First-principles data

Formula, Symmetry, System, Functional, Calculated smallest direct gap [eV]
Al2GeSe, No. 122, biaxially strained by +3% in the (001) plane, HSE06, 1.797